hydroxylated monoclinic HfO2(001), with 7.6 bridging OH per nm², after adsorbing 7.6 HF per nm², removal of one surface atom as H2O(g), 1.05 nm² cell
functional: RPBE//r2SCAN+rVV10
remark: not checked against measurements; a rebuilt layer, which a real surface needn't reach; an upper bound
lowest-energy removal cost among the sites examined, any ligands taken off the surface: 0.12 eV

aqueous ligand substitution [WO₃(OH)]⁻ + C₄H₆O₆ → [WO₂(C₄H₄O₆)(OH)]⁻ + H₂O, ligand, in any protonation state: L-tartrate
functional: r2SCAN-D4/SMD//B3LYP-D4 with 12 explicit outer waters
remark: not checked against measurements, and ωB97M-V/SMD's mean absolute error on binding constants is 1.8 log units
base-10 logarithm of the equilibrium constant at 25 °C: 7.5

aqueous-phase oxidation of SiH₂(GeH₃)-GeH₃ (a cluster representing SiGe) at the Si-Ge bond by the HO₂⁻ ion, stepwise oxidative pathway, 1 M etchant, 3 added explicit waters
functional: LC-ωPBE-D3(BJ)/SMD//B3LYP-D4
remark: this method missed its lab check; the change with temperature is unreliable; ωB97M-V's barriers for Ge and SiGe are far above those from measured etch rates
base-10 logarithm of the per-bond Eyring rate in s⁻¹ at 80 °C and an etchant concentration of 1 mol L⁻¹: -1.1

elementary step CCCH₂CHO* + * → CH₂CHO* + C2* on W(110)
functional: harmonic transition-state theory on optB88-vdW//rev-vdW-DF2
remark: the same calculation in rev-vdW-DF2 missed its lab check on barriers
log10 of the forward rate coefficient in s⁻¹ at 200 °C: 6.4
log10 of the forward rate coefficient in s⁻¹ at 300 °C: 7.6
log10 of the forward rate coefficient in s⁻¹ at 400 °C: 8.4
log10 of the reverse rate constant in s⁻¹ at 300 °C, per site at unit coverages: 3.5

amorphous indium-gallium oxide (3:1 In:Ga), In atom (neighbours O at 2.10, 2.12, 2.13 and 2.20 Å; nearest metal Ga at 3.13 Å; 2.39 Å from the defect) at an O vacancy (charge +1; the missing O was bonded to 2 In and 1 Ga; nearest metals Ga at 2.0 Å, In at 2.3 Å, In at 2.4 Å, Ga at 2.9 Å and In at 3.5 Å)
functional: DFT-r2SCAN
remark: a learned potential made the glass; it may ionize in a larger cell; this form is never the stable one in HSE06
local s spin magnetization inside the PAW sphere: 0.016 electrons
p component of the local spin magnetization in the PAW sphere: 0.006 electrons
d-orbital spin population in the atom's PAW sphere: 0.003 electrons

conversion of In(OH)₂(NHIn(OH)₂(H₂O))(H₂O) into In(OH)₂(OOH)(H₂O) and In(OH)₂(NH₂)(H₂O) by reaction with H₂O₂ in water, non-ionized species at 1 mol·L⁻¹ in pure water, solvent not modeled explicitly
functional: DLPNO-CCSD(T)/CBS//B3LYP-D4 plus ωB97M-V/SMD solvation
remark: checked against only a few measurements
G(products) − G(reactants) at 25 °C: 6.7 kJ/mol

amorphous InGaZnO₄ with a low mass density of 5.24 g cm⁻³, Ga atom (neighbours O at 1.82, 1.84, 1.87 and 1.89 Å; nearest metal Zn at 3.11 Å), defect-free, melt-quenched sample 7
functional: r2SCAN ΔSCF
remark: not checked against measurements; a learned potential made the glass
core-electron binding energy shift ΔCEBE of Ga 2p from the Ga mean in the defect-free film: 0.08 eV

methylated amorphous SiO₂ as a model for SiOCH, with 2.8 Si–CH₃ nm⁻² and 1.4 OH nm⁻², reaction O-H* + Ru(dmbd)(CO)3 → O-Ru(CO)3(dmbd·H)* (Ru(dmbd)(CO)3 = tricarbonyl(2,3-dimethylbutadiene)ruthenium) at a full inhibitor layer of bis(dimethylamino)dimethylsilane (bound by SiMe2(NMe2)2 + H* → SiC4H12N* + C2H7N; 0.7 per nm²), lateral cell area: 1.45 nm²
functional: r2SCAN+rVV10
remark: one patch of a glass that a learned potential made; the slab may have a lower form
dTS(H–C), reacting atoms: 1.42 Å
dTS(Ru–O), reacting atoms: 2.25 Å
dTS(O–H), reacting atoms: 1.24 Å
dTS(Ru–C), reacting atoms: 2.28 Å

isolated neutral Rb–Zr atom pair, lowest-energy state found, zero impact parameter, as a function of c.m. collision energy
functional: scalar-relativistic ωB97M-V
remark: not checked against measurements
turning-point distance for a collision energy of 1 eV: 2.375 Å
turning-point distance for a collision energy of 3 eV: 2.110 Å
turning-point distance for a collision energy of 10 eV: 1.801 Å
turning-point distance for a collision energy of 30 eV: 1.505 Å
turning-point distance for a collision energy of 100 eV: 1.183 Å
turning-point distance for a collision energy of 300 eV: 0.904 Å

a single Mo adatom on one layer of pseudomorphic Rh on Cu(111)
functional: r2SCAN+rVV10
remark: not checked against measurements; the program warned about an electronic state; the slab's magnetism may be an artefact; the added element's arrangement is assumed
activation energy for adatom hopping along the easiest direction: 0.297 eV

cubic BN (space group F4̄3m, No. 216), manganese-on-boron substitution, most stable geometry for each charge state
functional: DFT-r2SCAN
remark: the spin is unsure; not checked against measurements
lowest principal value of the force dipole tensor at defect charge q = 0 (positive when it dilates the crystal): 18.8 eV
median of the three elastic dipole tensor eigenvalues for the defect with charge 0 (positive when the crystal tends to expand): 28.2 eV
largest principal value of the elastic dipole tensor in charge state 0 (positive for lattice expansion): 28.2 eV

180° wall between polar domains on the (112̄0) plane of wurtzite AlN, armchair-type inversion domain boundary, (0001) biaxial strain -4%
functional: r2SCAN+rVV10
remark: not checked against measurements
DW energy: 360.1 mJ/m²
domain-wall migration barrier per unit area: 461.1 mJ/m²
zero-barrier field for rigid domain-wall motion at 0 K: 38 MV/cm
ΔP across the domain wall: 310.0 μC/cm²

bare Si(100) p(2×2) surface with tilted dimers, C atom (bonded to 3 H and Pt; C-Pt 2.03 Å; one of 2 alike) of intact adsorbed Pt(MeCp)Me3, surface concentration Γ = 0.85 nm⁻²
functional: r2SCAN ΔSCF on r2SCAN+rVV10 geometries
remark: not checked against measurements; partly dissociated, with a bond stretched by over 18%; at best metastable, as a reacted form is lower; less sure, as electrons probably drifted into a level that the hole pulls down
core-level C 1s binding-energy shift (relative to C bonded to 3 H and Pt in gaseous Pt(MeCp)Me3): 0.19 eV
final-state (screening) part of the C 1s shift (relative to C bonded to 3 H and Pt in gaseous Pt(MeCp)Me3): -1.46 eV

CH₂CHCH₂* → CH₂CHCH* + H* on Si-terminated CoSi₂(111) with 16.1 Si/nm² preadsorbed, simulation cell of 1.12 nm² in the surface plane
functional: RPBE//rev-vdW-DF2
remark: the clean surface was searched harder than the layer
ΔΔE_TS (covered − clean, each vs. gas phase): 0.24 eV

polar Pca2₁ ZrO₂ containing Ca on 3.12% of cation sites together with compensating O-site vacancies on 1.56% of O sites, (001) thin film under +1% biaxial strain, one quasirandom Zr₃₁CaO₆₃ supercell
functional: r2SCAN+rVV10
average transverse effective charge Z*T of Ca: 2.55 e
average transverse effective charge Z*T of Zr: 5.34 e
average transverse effective charge Z*T of O: -2.67 e

tetragonal (P42/nmc) ZrO2 with La on 6.25% of the cation sites and compensating vacancies on 1.56% of the O sites, stress-free, one quasi-random Zr30La2O63 cell
functional: r2SCAN+rVV10
remark: not checked against measurements
average ion-clamped dielectric constant ε∞: 5.05

InF3(01-12), reaction In(C2H5)* + 2 F* → In vacancy + InF2(C2H5)(g) at a top In atom (originally bonded to 6 F), 1.17 nm² cell
functional: r2SCAN+rVV10
remark: not checked against measurements; a state may be metastable
energy cost of releasing the etch product from the surface into the gas phase: 4.00 eV

Pca2_1 ZrO₂ (001) slab in vacuum (6 cation layers), polar axis c, with 2 × (OH⁻ added on the positive face and H⁺ added on the negative face) per 27 Å² cell, faces named by its polarization as cut
functional: r2SCAN+rVV10
remark: not checked against measurements; the film left that phase as it relaxed, and what it became depends on the search; sensitive to the arrangement of H
difference in vacuum energy level, positively poled face minus negatively poled face: 0.00 eV

isolated neutral Zn–Sn atom pair, lowest-energy state found, separate α and β spatial orbitals
functional: scalar-relativistic r2SCAN
net number of unpaired electrons at 0.8 Å: 0.00
net number of unpaired electrons at 0.9 Å: 0.00
net number of unpaired electrons at 1 Å: 2
net number of unpaired electrons at 1.1 Å: 2
net number of unpaired electrons at 1.2 Å: 2
net number of unpaired electrons at 1.3 Å: 2

cubic AlP, fluorine at an interstitial site
functional: DFT-r2SCAN
nearest-neighbor F-Al distance (charge state +1): 1.77 Å

amorphous In-Ga-Zn oxide (In:Ga:Zn = 3:1:2), O atom (of a hydroxyl; neighbours In at 2.32 Å (which has 6 O), In at 2.34 Å (6 O), In at 2.36 Å (6 O); H at 0.972 Å; 0.97 Å from the defect) at interstitial H (charge +1; as a hydroxyl; nearest metals In at 2.6 Å, In at 2.6 Å, In at 2.7 Å, In at 3.1 Å and In at 3.3 Å)
functional: LAK with a full core hole on r2SCAN geometries
remark: such values missed their lab check; a learned potential made the glass
change in oxygen K-edge X-ray absorption onset energy from that of the same atom without the defect: 2.36 eV
centre-of-gravity shift of the O K-edge absorption spectrum with respect to the same atom in the defect-free cell: 0.78 eV

single layer of SnS-type GeSe, ε_biaxial = -1%, nonpolar geometry using the polar state's lattice vectors
functional: DFT-r2SCAN
remark: not checked against measurements; the gap closes away from the polar form, so it's sensitive to the k-mesh
energy relative to the polar phase: 682.60 meV per 4-atom cell

monoclinic Ga₂O₃, lanthanum-on-gallium substitution, charge-neutral defects at octahedral gallium sites, mean over crystal directions
functional: PBEsol (partly with r2SCAN force constants) + T-matrix and Boltzmann transport
remark: the same calculation in r2SCAN missed its lab check
kL (300 K, defect conc. 1e17 cm⁻³): 17.0 W/(m·K)
lattice thermal conductivity at room temperature for a defect concentration of 1 × 10¹⁸ cm⁻³: 16.8 W/(m·K)
phonon thermal conductivity at room temperature and a defect density of 1 × 10¹⁹ cm⁻³: 15.8 W/(m·K)
lattice thermal conductivity at room temperature for a defect concentration of 1 × 10²⁰ cm⁻³: 11.6 W/(m·K)
κL at room temperature with 1 × 10²¹ defects/cm³: 5.17 W/(m·K)

silicon-doped wurtzite AlN (6.25% of the cation sites) with 2.08% compensating cation vacancies, (0001) thin film under +2% biaxial strain, one quasirandom Al₄₄Si₃N₄₈ supercell
functional: DFT (LDA)
remark: the same calculation in HSE06 missed its lab check
calculated band gap Eg (counting any defect levels): 2.76 eV

interstitial O in amorphous In-Zn oxide (In:Zn = 1:1), at a site where it rests at charge 0 as a peroxide ion, with O bonded to In at 2.19 Å, In at 2.23 Å, In at 2.30 Å, and O bonded to Zn at 1.99 Å, In at 2.27 Å
functional: DFT-r2SCAN
remark: a learned potential made the glass; not checked against measurements, and a related check on crystals missed; the RPA puts such levels lower in energy; one site in one model; includes a lasting rearrangement of the glass
Ec − ε(0/2−): 0.60 eV

polar orthorhombic (Pca21) ZrO2 with Sc on 3.12% of the cation sites and Nb on 3.12% of the cation sites, stress-free, one quasi-random Zr30ScNbO64 cell, single domain, axis 1 the long one and 3 along the polarization as counted from fluorite
functional: DFT-r2SCAN
remark: not checked against measurements
piezoelectric charge coefficient (d33): -1.8 pm/V
piezoelectric charge coefficient (d31): -4.6 pm/V
piezoelectric charge coefficient (d32): -3.0 pm/V
piezoelectric charge coefficient (d15): -4.2 pm/V
piezoelectric charge coefficient (d24): 8.8 pm/V
thin-film piezoelectric coefficient d33,f along c, substrate-clamped: -3.99 pm/V

clean Pt(111) surface, reaction [C2H5O]* + Ru(tmm)(CO)3 → [C2H5O]Ru(tmm)(CO)2* + CO (Ru(tmm)(CO)3 = tricarbonyl(trimethylenemethane)ruthenium) at a full inhibitor layer of ethanol (bound by EtOH → C2H5O* + ½ H2; 4.2 per nm²), less one molecule per cell,, 10 Pa gas pressure, 1.67 nm² cell
functional: transition-state theory on optB88-vdW//r2SCAN+rVV10
remark: not checked against measurements; with estimated vibrations
log10 of the site-normalized net reaction rate in s⁻¹ at 150 °C, with competing channels neglected: -13.7
log10 of the site-normalized net reaction rate in s⁻¹ at 250 °C, with competing channels neglected: -11.4
log10 of the site-normalized net reaction rate in s⁻¹ at 350 °C, with competing channels neglected: -9.9

gas-phase dissociative ionization e⁻ + c-C4H7F → C4H7⁺ (SMILES [CH]1CCC1) + F + 2 e⁻, parent molecule: fluorocyclobutane
functional: r2SCAN-D4//ωB97X-D3(BJ)
reaction threshold energy from thermochemistry at 0 K: 11.79 eV

monoclinic (P21/c) HfO2 with La on 12.5% of the cation sites and Ta on 12.5% of the cation sites, stress-free, one quasi-random Hf24La4Ta4O64 cell
functional: HSE06 on r2SCAN+rVV10 geometries
remark: not checked against measurements; the polar phase is strongly distorted
highest occupied energy level vs. that of the polar Pca2_1 polymorph, aligned on the anions: 0.12 eV
ΔEC relative to the polar Pca21 phase (aligned at the anions): -0.32 eV

the gas-phase reaction GaH3(CO) → GaH3 + CO
functional: a collision-limit estimate on r2SCAN-D4//PBE0-D3(BJ)
remark: not checked against measurements
upper bound on log10(k∞/s⁻¹) at 200 °C: 11.2
upper bound on log10(k∞/s⁻¹) at 300 °C: 12.0
upper bound on log10(k∞/s⁻¹) at 400 °C: 12.5

amorphous TiO₂ surface with an OH density of 4.1 nm⁻², HfCl4 adsorbed on a full inhibitor layer of butanethiol (bound by BuSH + OH* → C4H9S* + H2O; 2.7 per nm²), less one molecule per cell,, 10 Pa gas pressure, 1.46 nm² cell
functional: transition-state theory on HSE06-D3(BJ)//r2SCAN+rVV10
remark: not checked against measurements; one patch of a glass that a learned potential made; with estimated vibrations
log10 of the fractional coverage of physisorbed or chemisorbed intact molecules in equilibrium with the gas at 250 °C, not counting reactions: 0.0

reaction AlH* → Al* + H* on the Al/Sc-terminated Al₃Sc(111) surface
functional: harmonic transition-state theory on rev-vdW-DF2
remark: this method missed its lab check on barriers
log10 of the forward rate coefficient in s⁻¹ at 200 °C: 9.8
log10 of the forward rate coefficient in s⁻¹ at 300 °C: 10.3
log10 of the forward rate coefficient in s⁻¹ at 400 °C: 10.7
log10 of the reverse rate constant in s⁻¹ at 300 °C, per site at unit coverages: 8.3